compound & space group & functional & result \\
\hline
H6 Mg1 V2 & I4/mmm & r²SCAN & density 3.44 g/cc; energy relative to competing phases 16 meV atom⁻¹; cohesive energy per atom 3.05 eV per atom; density of states at the Fermi level 0.02 per eV per atom \\
Co3 Cu2 Th1 & Amm2 & r²SCAN & atomic volume 14.6 Å³ per atom \\
O4 Ti1 U1 & C2/c & r²SCAN & largest site-resolved magnetic moment 1.63 Bohr magnetons; volume magnetization μ0M 0.00 T; magnetic energy difference ΔE = E_other − EFM (lowest-energy other order) -2 meV per magnetic atom \\
cadmium carbodiimide (CdCN₂) & R3̄m & r²SCAN & bulk modulus K 99 GPa \\